Calculated properties

- 4H-SiC [P63mc], Ga on Si's site next to Sc on Si's site, 4H polytype, charge -1, spin 1/2, on the hexagonal site of Si and the quasi-cubic site of Si, about Cs symmetry, nucleus: Si with 4 C at 1.83 to 1.88 Å, 1.83 Å from the atom with the most spin, mean of 2 alike: HSE06 Voronoi spin population of the atom 0.003 electrons, integrated s spin density inside the atomic PAW sphere -0.003 electrons, PAW-sphere p spin population of the atom -0.007 electrons, d-orbital spin population in the atom's PAW sphere 0.010 electrons